Computed values

CuSnO2, 2D form by PBE+D3(BJ) (remark: doubtful: it includes the strain energy of another functional's geometry) -> mixing enthalpy ΔH_mix with respect to SnO and CuO in the same 2D structure -71.17 meV per atom